Calculated properties

DFT (LDA) gives the (001) surface plane of orthorhombic Ti2AlO5 in Cmcm, No. 63 (9.7 Å film) a work function of 3.35 eV.

DFT (LDA) predicts that the (100) surface plane of monoclinic Mg2Au2Ag3 in C2/m, No. 12 (8.8 Å film) has a work function of 3.43 eV.